Within r²SCAN+rVV10, Cs2SiTe2S (C2/m) is found to have a shear modulus of 5.7 GPa, a Young's modulus of 14.8 GPa, a Poisson ratio of 0.29, a density of 3.96 g/cm³, a hydrostatic bulk modulus of 11.5 GPa and a universal anisotropy index of 5.9.
NaCuZrSe2S (Cmcm, No. 63) was studied in r²SCAN shifted to the HSE06 gap, where its refractive index at long wavelengths equals 2.98, its electronic permittivity equals 8.89, its refractive index at 589 nm equals 3.39, its birefringence at long wavelengths equals 0.522, its birefringence at 589 nm equals 0.894 and its onset of direct absorption at 1 per μm equals 1.17 eV.
Within r²SCAN+rVV10, C10H10N4O8U (P-1) is found to have a mean Bader charge (U) of 3.07 e, a mean Bader charge (C) of 0.80 e, a mean Bader charge (O) of -1.16 e, a mean Bader charge (N) of -1.29 e and a mean Bader charge (H) of 0.34 e.
C5H13NO7 (P21, No. 4) was studied in r²SCAN+rVV10, where its electrons per atom (filled shells, C 2p) equals 2.4, its band centre from the valence band top (filled shells, C 2p) equals -5.37 eV, its electrons per atom (filled shells, H 1s) equals 0.5, its band centre from the valence band top (filled shells, H 1s) equals -6.26 eV, its electrons per atom (filled shells, O 2p) equals 4.8 and its band centre from the valence band top (filled shells, O 2p) equals -3.38 eV.
Within r²SCAN+rVV10, CsPaSe2 (P21/m) is found to have an electrons per atom (filled shells, Cs 5p) of 5.9, a band centre from the Fermi level (filled shells, Cs 5p) of -10.81 eV, an electrons per atom (filled shells, Pa 6d) of 2.5, an electrons per atom (filled shells, Pa 5f) of 1.8, a band centre from the Fermi level (filled shells, Pa 5f) of -1.19 eV and an electrons per atom (filled shells, Se 4p) of 4.6.
Within r²SCAN+rVV10, SrZnBi2 (Pnma, No. 62) is found to have a nearest neighbours (Zn–Bi) of 2.85 Å, a nearest neighbours (Bi–Bi) of 3.08 Å and a nearest neighbours (Sr–Bi) of 3.45 Å.
Within r2SCAN, 119Sn Mössbauer spectroscopy of Sc3NiGa3Sn2 (P-62m, No. 189) is found to have an isomer shift against CaSnO3 or SnO2 (Sn) of 1.81 mm/s, a quadrupole splitting (Sn) of 1.15 mm/s, a field gradient Vzz (Sn) of -13.9 ×10²¹ V/m² and a field gradient's asymmetry (Sn) of 0.00.
Sr3ThS7 (Imm2) was studied in r²SCAN+rVV10, where its mean Bader basin volume (Sr) equals 18.9 Å³, its mean Bader basin volume (Th) equals 19.6 Å³ and its mean Bader basin volume (S) equals 29.2 Å³.